{"compound": "hydroxylated monoclinic HfO2(-111), with 2.3 terminal OH and 2.3 bridging OH per nm²", "system": "surface Hf atom (bonded to 6 O, and to N of the adsorbate; 1.5 Å below the adsorbate-free surface's top heavy atom) beside the adsorbed product of the step O-H* + O-Zr(NMe2)3* → (O)2Zr(NMe2)2* + HNMe2 (earlier: Zr(NMe2)4 binds at O-H and loses NMe2 as HNMe2), coverage 0.76 per nm²", "method": "PBEsol ΔSCF on r2SCAN+rVV10 geometries", "remark": "its lab check passed, but had no case like this; its calibration, in a metal, may not carry over; the product may have lower forms; less sure for a transition metal in a compound", "core-level Hf 4f7/2 binding energy (from the vacuum level of the adsorbate-free surface, calibrated to one measured line) [eV]": 20.90}